r2SCAN predicts that Ti3C2N (space group No. 194) has a V/N of 9.9 Å³ per atom.
phonons alone in PBEsol, at 300 K predicts that Ca2Pd3Cd (space group No. 166) has an electron λ_mfp(300 K) of 18.8 nm.
derived from perturbation theory for the dielectric response (r2SCAN) gives Pb2PoSe (space group No. 227) a refractive index for light polarised along the slowest principal axis of 4.97 and an average Pb BEC of 5.62 e.
r2SCAN+rVV10 predicts that paratellurite (tellurium dioxide) has a lowest optic-mode frequency ω_opt,min of 59 cm^-1, an ω_max(Γ) with LO–TO splitting of 800 cm^-1 and a summed width of the hyperbolic frequency windows of 281 cm^-1.
r2SCAN predicts that Na2AgAsI6 (space group R-3) has an enthalpy of formation of -0.70 eV per atom.
r2SCAN gives Na3AlF6 (space group R3) a computed bandgap of 7.81 eV.
r2SCAN, from the optical spectrum predicts that VNiSb (space group P63/mmc) has a Drude plasma frequency of 3.32 eV.
r2SCAN gives YZr3S6 (space group No. 12) a calculated density of 4.28 g/cm³, a cohesive energy (E_coh) of 5.84 eV per atom and a density of states at the Fermi level of 0.511 per eV per atom.
PET-OMAD, harmonic (on a structure that the potential relaxed and DFT didn't) predicts that NaCuS (space group Cmcm) (element: Cu) has a wavenumber of the lowest-lying q = 0 optical phonon computed with an ML potential (negative for an unstable mode) of 83 cm^-1, a maximum phonon frequency at Γ from a machine-learned interatomic potential (no NAC) of 423 cm^-1, a lowest phonon frequency at cell-doubling wavevectors from a machine-learning potential (negative if imaginary) of 31 cm^-1, a largest imaginary phonon frequency from a machine-learning potential (given as negative, 0 if none) of 0 cm^-1, an upper limit of the phonon spectrum predicted by an ML potential of 430 cm^-1 and a ⟨ω_ph⟩ (ML potential) of 174 cm^-1.
r2SCAN with independent particles and r2SCAN's gap gives HgHfF6 (space group R-3) (gap: own, wavelength: 589, thickness: 500) an IPA optical dielectric constant of 2.50.
PBEsol gives CaLaSb (space group No. 139) a twice the first moment of the Eliashberg function α²F(ω) of 38 meV² and a logarithmically averaged phonon energy ħω_log of 10.6 meV.
r2SCAN gives defect chalcopyrite HgAl2Se4 (space group I-4) a total magnetic moment per atom of 0.00 μB per atom.
r2SCAN gives MgPdGa (space group No. 62) a r2SCAN electron-phonon resistivity at 300 K in the lowest-resistivity direction of 8.69 μΩ-cm, a resistivity anisotropy ρ_max/ρ_min (r2SCAN) of 2.54, a phonon-limited resistivity at 77 K from the Ziman formula (r2SCAN) of 2.42 μΩ-cm, a phonon-limited (1/ρ)(dρ/dT) at T = 300 K of 0.356 % per K, a Drude mean free time of electrons at 300 K from the r2SCAN functional of 12.5 fs and a r2SCAN plasma frequency of 5.36 eV.
r2SCAN+rVV10 gives manganese diselenide (space group No. 58) a computed bandgap of 0.00 eV.
r2SCAN predicts that SmVO4 (space group P21/c) (remark: 4f levels left out) has a computed bandgap of 3.80 eV.
r2SCAN gives B2 LiMg (space group No. 221) a calculated density of 1.28 g/cm³, an E_compound − E_competing phases of -3 meV per atom, a cohesive energy (E_coh) of 1.70 eV per atom and a density of states at the Fermi level of 0.39 per eV per atom.
r2SCAN predicts that NaAgBi2S4 (space group C2) has a V/N of 23.5 Å³ per atom.
r2SCAN predicts that Mg5ScAl7Si5N18 (space group No. 1) has a total magnetic moment per atom of 0.00 μB per atom.
anisotropic Eliashberg theory in PBEsol gives Pd2PtAg (space group No. 65) a T_c obtained by solving the anisotropic Eliashberg equations of 0.0 K.
r2SCAN+rVV10 predicts that KLiBe2F6 (space group No. 2) has a V/N of 17.4 Å³ per atom.
r2SCAN predicts that TiCuAuZn (space group No. 216) has a calculated density of 10.54 g/cm³, an E_compound − E_competing phases of 27 meV per atom, a cohesive energy (E_coh) of 3.65 eV per atom and a density of states at the Fermi level of 0.43 per eV per atom.
QSGW predicts that AuAlSe2 (space group No. 166) has an E_g^dir (QSGW) of 3.32 eV.
r2SCAN+rVV10 gives aluminum chloride (space group No. 12) a wavenumber of the lowest optical phonon at the Γ point of 119 cm^-1 and an ω_max(Γ) with LO–TO splitting of 496 cm^-1.
r2SCAN, from the optical spectrum predicts that PdBiSb (space group No. 139) (wavelength: 532, thickness: 10) has a Drude plasma frequency of 4.71 eV.
r2SCAN+rVV10 predicts that 1T-tantalum ditelluride (space group No. 164) has a spin polarization of the current (negative for minority spin) of 0.0 %, an rms Fermi velocity of 5.33 10⁵ m/s, a ħω_p (minimum over directions) of 2.50 eV, a ρλ product of 16.6 10⁻¹⁶ Ω m², a best-axis ρλ product of 13.0 10⁻¹⁶ Ω m² and a worst-axis ρλ product of 36.0 10⁻¹⁶ Ω m².
phonons alone in PBEsol, at 300 K, with spin-orbit coupling predicts that LiIr (space group P-6m2) has a resistivity due to phonon scattering at 300 K, calculated with spin-orbit interaction of 15.33 μΩ-cm and an electron mean free path at 300 K including spin-orbit coupling of 7.2 nm.
BEEF-vdW predicts that BaSrH3 (space group No. 221) has a total magnetic moment per atom of 0.00 μB per atom.
r2SCAN+rVV10 predicts that Ca2La3Ge3 (space group No. 193) has a V/N of 29.0 Å³ per atom.
r2SCAN predicts that SrTl4 (space group I4/m) has a V/N of 30.5 Å³ per atom.
HSE06 predicts that layered alpha-lithium aluminate has a computed minimum direct band gap of 8.57 eV and a calculated density of 3.43 g/cm³. In the lab, it shows a density of 3.401 g/cm³ (α).
r2SCAN predicts that calcium monofluoride (space group No. 129) has an electrical resistivity at 300 K of 6.2 μΩ-cm.
HSE06 predicts that AgTa(BO3)2 (space group No. 148) has a computed minimum direct band gap of 4.60 eV.